Chromium diffusing interstitially in MoN (molybdenum mononitride) (Pnma, No. 62) (axes b < c < a) was studied in DFT (r2SCAN), where its Bader charge of Cr (in the lowest state) equals 0.84 e, its magnetic moment of Cr (in the lowest state) equals 0 μB, its relaxation volume (in the lowest state) equals 13.6 Å³, its shortest Cr-N distance (in the lowest state) equals 1.81 Å and its shortest Cr-Mo distance (in the lowest state) equals 2.35 Å.